Q: What does r2SCAN meta-GGA give for SrY2S4 [I-42d]?
A: The ΔEf is -2.38 eV atom⁻¹.